Calculated properties

We ran ωB97X-D3(BJ) on gaseous MnH2⁺ (quintet, rearranged, cation of: manganese dihydride) and found that its Hirshfeld charge on the Mn atom is 0.85 e, its Hirshfeld charge on each H atom is 0.08 e, its Hirshfeld spin population on the Mn atom is 4.00 and its Hirshfeld spin population on each H atom is 0.00.